Q: What does r²SCAN+rVV10 give for a C atom (in a molecule with no bond to the surface; bonded to 2 O and C) of intact adsorbed tBuCOOH on (0001)-oriented α-Al2O3 with its surface hydroxylated to 15.3 bridging OH per nm² (at a coverage of 0.73/nm²)?
A: The smallest bonded C–O distance is 1.23 Å, the length of the longest carbon–oxygen bond is 1.32 Å, the carbon–carbon bond length is 1.52 Å and the height relative to the topmost heavy atom of the surface before adsorption is 2.9 Å.

Q: What does r²SCAN+rVV10 give for a C atom (bonded to 2 O and C) of intact adsorbed EtCOOH on hydroxylated monoclinic ZrO2(-111), with 4.5 bridging OH per nm² (coverage 0.75 per nm²) (remark: at best metastable, as a reacted form is lower; a bond of the surface opens)?
A: The smallest bonded C–O distance is 1.25 Å, the length of the longest carbon–oxygen bond is 1.28 Å, the carbon–carbon bond length is 1.50 Å and the height relative to the topmost heavy atom of the surface before adsorption is 1.6 Å.